First-principles data

At the RPBE + dilute-defect thermodynamics level, Si_Mo in MoSi2 (space group No. 139) (remark: not checked against measurements; may not be converged with the cell's size) shows an Arrhenius formation energy at 300 °C at exact stoichiometry of 3.62 eV, an effective defect formation energy E_f,eff from the local Arrhenius slope of concentration at 300 °C, off-stoichiometric with 0.2 at.% excess Mo of 8.47 eV and an effective defect formation energy E_f,eff from the local Arrhenius slope of concentration at 300 °C, off-stoichiometric with 0.2 at.% excess Si of 0.45 eV.

At the HSE06 ΔSCF on r2SCAN+rVV10 geometries level, a Si atom (in C3H9Si; bonded to 3 C, and to O of the surface) of the adsorbed product of the step O-H* + SiMe3(NMe2) → O-SiMe3* + HNMe2 on hydroxylated monoclinic ZrO2(001), with 7.5 bridging OH per nm² (coverage 0.93 per nm²) (remark: its lab check passed, but had no case like this; the product may have lower forms) shows a Si 2p3/2 BE (vs. E_vac of the adsorbate-free surface, one-point calibration to experiment) of 105.55 eV.

According to DFT (r2SCAN), an In atom (bonded to 5 O; 3.81 Å from the defect) at an O vacancy holding one H (charge +1; as H on metal; the missing O was bonded to 2 Ga and 1 Zn; nearest metals Ga at 1.7 Å, Zn at 2.2 Å, Ga at 2.9 Å, Ga at 3.0 Å and Zn at 3.3 Å) in amorphous In-Ga-Zn oxide (In:Ga:Zn = 1:2:1) (remark: such values missed their lab check, which had only other elements; a learned potential made the glass; includes a lasting rearrangement of the glass) has a nuclear quadrupole interaction constant C_Q(¹¹⁵In) of 89 MHz and an EFG asymmetry parameter η of 0.67.

According to binary-encounter-Bethe (BEB) theory on G0W0 levels//ωB97X-D3(BJ), gaseous Sn(OH)3 (name: trihydroxotin) (remark: not checked against measurements) has a total electron-impact ionization cross section Q_ion(70 eV) of 9.77 Å², a total electron-impact ionization cross section Q_ion(100 eV) of 9.75 Å², a total electron-impact ionization cross section Q_ion(200 eV) of 8.07 Å², a total electron-impact ionization cross section Q_ion(500 eV) of 4.90 Å² and a total electron-impact ionization cross section Q_ion(1000 eV) of 3.01 Å².

According to hybrid DFT (HSE06), a nearest-neighbor F_O–Ti_Mg pair in MgO (charge +1, spin 1, about C4v symmetry, nucleus: O with 6 Mg at 2.09 to 2.10 Å, 4.69 Å from the atom with the most spin, mean of 4 alike) has an oxygen-17 hyperfine interaction tensor eigenvalue closest to zero of -0.25 MHz, an intermediate-magnitude principal value of the ¹⁷O hyperfine tensor of -0.26 MHz, a ¹⁷O A-tensor eigenvalue of largest magnitude of -0.66 MHz and a core-polarisation term of the isotropic ¹⁷O HFCC of 0.03 MHz.

At the ωB97M-V/SMD//B3LYP-D4 with no outer waters level, the aqueous equilibrium [Hg(CH3N5)(OH)(H2O)2]⁺ + CH2N5⁻ ⇌ [Hg(CH2N5)2(H2O)2] + H2O (ligand, in any protonation state: 5-aminotetrazolate) (remark: this method missed its lab check; the method's mean absolute error on like measurements is 9.3 log units) shows a decadic logarithm of the complexation constant at 25 °C of 10.0 and a standard reaction free energy ΔG° at 25 °C of -56.8 kJ mol⁻¹.

At the HSE06 on r2SCAN geometries level, interstitial B at the Si core of the basal 90° Shockley partial in SiC (space group P63mc) (4H polytype, Burgers vector 1/3⟨1-100⟩, line along ⟨11-20⟩, glide plane (0001), core structure: glide set, with the double-period reconstruction, one defect per 12.3 Å of line) (remark: not checked against measurements) shows a ground-state charge of the core-segregated defect with EF at the middle of the band gap of 1 e, a thermodynamically stable defect charge state in bulk, midgap Fermi level of 1 e, an ε(+1/0) − E_VBM,bulk at the core of 1.73 eV, an ε(0/-1) − E_VBM,bulk at the core of 2.58 eV, an ε(-1/-3) − E_VBM,bulk at the core of 2.86 eV and an ε(+3/+2) − E_VBM in the bulk of 1.02 eV.

According to r2SCAN+rVV10, the reaction O-H* + SnCl4 → O-SnCl3* + HCl (first ligand exchange) on SiO2(101) (α-cristobalite, 4.9 single silanols/nm²) (1.63 nm² cell) (remark: not checked against measurements) has a reactant adsorption energy (negative if bound) of -0.66 eV, a net energy change from isolated reactants to isolated products of 0.32 eV, a final-state energy with the by-product desorbed, referenced to the isolated reactants (best site found) of 0.20 eV, an energy change on going from infinitely separated reactants to surface-bound products, before any desorb of -0.11 eV and a desorption energy of the gas-phase product of 0.43 eV.

At the ωB97M-V/SMD//B3LYP-D4 level, the second TS of aqueous In–N bond scission by the HF/H3O⁺ pair in In(OH)F(H2O)-NHIn(OH)2(H2O) (a molecular model of InN) (3 further explicit waters, etchant at 1 mol/L, its parts already together, a path on which the metal first binds the new group; at this point: In-O forms, In-N breaks and H transfer) shows a Wiberg bond order (WBO) of the indium–nitrogen bond to the leaving group of 0.15, an IAO charge on the central In atom of 1.61 e, an IAO-derived partial atomic charge on the N being displaced of -1.02 e and a forming-bond In–O Wiberg index of 0.24.

According to optB88-vdW on rev-vdW-DF2 geometries, an ordered monolayer of the phosphonic acid C4H11O3P (R-PO(OH)2 → RPO3H* + H*, R = butyl, H* on a surface anion) on clean rutile TiO2 (110) surface (2.61 molecules per nm², 1 per cell) (remark: this kind of calculation missed its lab check; sensitive to the slab's thickness; such changes were mostly too negative) has a Φ_coated − Φ_uncoated (step in E_vac at zero band bending) of -1.19 eV.

According to transition-state theory on r2SCAN+rVV10 with PBEsol's prefactor, a single Ta adatom on V(110) (remark: this method missed its lab check on barriers; the slab's magnetism may be an artefact) has a single-path hopping rate in the most favourable direction at 25 °C of 2e+08 s⁻¹, a single-path hopping rate in the most favourable direction at 100 °C of 1.2e+09 s⁻¹, a single-path hopping rate in the most favourable direction at 250 °C of 8.5e+09 s⁻¹ and a single-path hopping rate in the most favourable direction at 400 °C of 2.6e+10 s⁻¹.

At the rev-vdW-DF2 level, the reaction Ni(CH2CHCH2)2* → Ni(CH2CHCH2)* + CH2CHCH2* on Ni-terminated δ-Ni2Si(100) (axes b < a < c) precovered with 6.7 CH3 per nm² (1.05 nm² cell) (remark: this method missed its lab check on clean surfaces' barriers; the layer rearranges into a higher form than its reference, and a lower one may exist; DFT didn't follow the whole path) shows an activation energy from the adsorbed reactant of 1.55 eV and a transition-state energy referenced to the vapor-phase reactant of 1.06 eV.

At the TASK level, an O vacancy near the a-Al2O3/ZnO(11-20) interface (3.5 Å into the amorphous Al2O3 from interface 2, at a site bonded to 3 Al) (remark: one site in one model; one charge is only metastable; not converged with the cell's size; the same calculation in HSE06 missed its lab check) shows a thermodynamic charge transition level ε(+1/0) referenced to the ZnO valence band maximum of 2.46 eV.

At the LDA on r2SCAN geometries level, slip on (11-20) with slip vector [0001] in CoSn (space group No. 191) (between atomic planes 1.31 Å apart) (remark: not checked against measurements) shows an unstable SFE with out-of-plane relaxation only of 2443 mJ/m².

At the LAK on r2SCAN geometries level, an In atom (bonded to 6 O; 3.86 Å from the defect) at an O vacancy (charge +2; the missing O was bonded to 3 In; nearest metals In at 2.2 Å, In at 2.4 Å, In at 2.7 Å, Zn at 2.9 Å and In at 3.4 Å) in amorphous InZnO_x (In/Zn = 5/1) (remark: such values missed their lab check, which had only other elements; a learned potential made the glass) shows a nuclear quadrupole interaction constant C_Q(¹¹⁵In) of 193 MHz.

According to optB88-vdW//rev-vdW-DF2, the reaction Al(Me-amd)(CH3)* → Al(Me-amd)* + CH3* on Al-terminated NiAl(100) (Me-amd: N,N'-dimethylacetamidinate) (remark: this method puts whole depositions too far uphill) has a reaction energy relative to isolated adsorbed species, without coadsorbate interactions of 0.03 eV.

At the rev-vdW-DF2 level, Al(CH3)2 adsorbed on Al-terminated γ-TiAl(110) precovered with 3.7 CH3CH(CH3)O per nm² (1.37 nm² cell) (remark: the layer rearranges into a higher form than its reference, and a lower one may exist; the search may have missed a lower arrangement of the layer) shows a shortest Al-Al bond length at the adsorbate/surface interface of 2.89 Å, a shortest interfacial Al–Ti bond, adsorbate Al to surface Ti of 3.08 Å, a longest Al-C bond length in the adsorbate of 2.02 Å and a longest C-H bond length in the adsorbate of 1.11 Å.

According to DFT (r2SCAN), a Ga atom (bonded to 4 O; to 5 O without the defect; 2.05 Å from the defect) at an O vacancy with one H 2.4 Å away (charge -1; as H on metal; the missing O was bonded to 2 Ga and 1 Zn; the metals nearest to the vacant site are Zn at 1.4 Å, Ga at 1.4 Å, Ga at 2.0 Å, Zn at 3.4 Å and Zn at 3.7 Å) in InGaZnO4 (amorphous, quench rate = 3 K/ps) (remark: such values missed their lab check; a learned potential made the glass; it may ionize in a larger cell; metals trap two of the electrons, and in HSE06 such forms are almost never as stable as charge +1) has a NQCC C_Q for Ga-71 of -26.3 MHz and an EFG asymmetry parameter η of 0.48.

At the DFT (r2SCAN) level, the 36 Ga atoms in amorphous InGaZnO_x (In/Ga/Zn molar ratio 2/3/1) (defect-free, quenched sample 6) (remark: not checked against measurements; a learned potential made the glass) shows an average initial-state Ga 1s binding energy shift of the 23 atoms coordinated by 4 O, relative to the average over all Ga atoms of 0.08 eV and an average initial-state Ga 1s binding energy shift of the 13 atoms coordinated by 5 O, relative to the average over all Ga atoms of -0.13 eV.

According to RPBE//rev-vdW-DF2, Mo(PF3)(ads) on Mo5Si3(110) with Si termination (remark: the same calculation in rev-vdW-DF2 missed its lab check; a ligand is bound by another atom than usual) has a reaction energy to form it from solid molybdenum and gaseous HF, PH3 and H2 of -0.44 eV.

According to r2SCAN molecular dynamics, a recoiling As atom in InGaAs2 (CuAu-ordered zinc blende structure, bonded to 2 Ga and 2 In, 144-atom cell at 0 K, kicked about 3° off [-1-1-1], 2° from pointing at a bonded neighbour, on a line that passes 0.1 Å from the In atom 2.6 Å ahead, one trajectory after a recoil of 11.9 eV) has a primary knock-on atom (PKA) kinetic energy Ek at a simulation time of 62.01 fs of 2.08 eV, a primary knock-on atom (PKA) kinetic energy Ek at a simulation time of 91.34 fs of 0.99 eV, a primary knock-on atom (PKA) kinetic energy Ek at a simulation time of 134.36 fs of 0.41 eV, a primary knock-on atom (PKA) kinetic energy Ek at a simulation time of 201.86 fs of 0.02 eV, a primary knock-on atom (PKA) kinetic energy Ek at a simulation time of 306.86 fs of 0.42 eV and a primary knock-on atom (PKA) kinetic energy Ek at a simulation time of 451.32 fs of 0.04 eV.

At the B2GP-PLYP-D3(BJ)//ωB97X-D3(BJ) level, the gas-phase dissociative electron attachment e⁻ + BMe2(dmae) → BMe(dmae)⁻ (rearranged) + CH3 (dmae: 2-dimethylaminoethoxo) (remark: not checked against measurements) shows a thermodynamic energy threshold E_thr at 0 K of 4.32 eV.

According to LC-ωPBE-D3(BJ)/SMD//B3LYP-D4, the reaction in which aqueous peracetic acid oxidizes the silicon–hydrogen bond of the SiH(GeH3)(OH)-H cluster model for SiGe (3 further explicit waters, etchant at 1 mol/L, multistep oxidation) (remark: this method missed its lab check; in ωB97M-V/SMD it lies below a neighboring minimum, so is no barrier from that side) has a ΔG‡(TS1) relative to separated reactants (Si–O formation + 2 H transfers, 25 °C) of 64.3 kJ mol⁻¹ and a ΔG(TS2, 2 H transfers) vs. separated reactants at 25 °C of 64.1 kJ mol⁻¹.

According to r2SCAN with HSE06 band edges, Ni_Ge in α-quartz GeO2 (with the pure elements as reservoirs) (remark: not checked against measurements) has an energy of defect formation with the Fermi level at the gap centre of 4.71 eV and a favored charge state for the Fermi level at the gap center of -1 e.